| formula | space group | functional | result |
|---|---|---|---|
| Ba-Cu compound BaCu | P63/mmc | anisotropic Eliashberg theory in PBEsol | anisotropic Eliashberg Tc 0.0 K |
| CsIn(OH)4 | C2 | DFT (r2SCAN) | magnetic moment 0.00 Bohr magnetons per atom |
| sodium zinc aluminum hydride Na2ZnAlH2 | R3m | DFT (r2SCAN) | formation energy -0.09 eV per atom |
| lanthanum neptunium oxide La3NpO8 | Cmc21 | DFT (r2SCAN) | crystallographic density Dx 7.29 g/cm3; atomization energy per atom 6.66 eV per atom |